We ran r2SCAN on TaMoSi2C4 (space group P3m1) and found that its density of states within about 0.2 eV of the Fermi energy is 0.397 states/eV per atom, its modulus of rigidity (Hill average) is 93.85 GPa, its Young's modulus E in the Hill approximation is 245.8 GPa, its c11 is 385.9 GPa, its c12 is 131.7 GPa and its c13 is 125.8 GPa.
When CaMgTi4O10 (space group Amm2) (+1% uniaxial strain along [001], other dimensions held) is calculated with r2SCAN (remark: doubtful), the CBM effective mass is 1.37 m_0.
When Au₂CuSn (space group R3m) is calculated with BEEF-vdW, the density of states within about 0.2 eV of the Fermi energy is 0.368 states/eV per atom and the average Fermi velocity is 8.999 10⁵ m/s.
We ran WC on Na₅InF₈ (space group I-4) (remark: doubtful: it includes the strain energy of another functional's geometry) and found that its total energy with respect to the R-3m structure is 26.06 meV atom⁻¹.
When Li6H2ClF3 (space group Cm) is calculated with PBEsol, the lowest zone-center optical phonon frequency (negative if imaginary) is 94.23 cm^-1, the mean high-frequency relative permittivity is 2.802 and the static refractive index n(0) averaged over directions is 1.674.
When Al₂CS (space group R-3m) is calculated with PBEsol, the atomic volume is 12 Å^3/atom.
We ran HSE03 on Sc₂Al₃SiGe (space group P-1) (+4.5% equibiaxial strain in (001), other strain components zero) and found that its theoretical band gap Eg is 0.0 eV.
When C₃H₆N₈ (space group P-1) ((001)-plane biaxial strain: +2%) is calculated with MS0, the theoretical Eg (direct) is 4.672 eV.